[r2SCAN] AuAg6 in R-3m, at 2.5 GPa: change in volume = -2.151 %
[PET-MAD-S 1.6 (machine-learned potential)] NiAgPd2In2 in P3m1, -2% biaxial strain in the (11-20) plane: volume = 15.9 Å³ per atom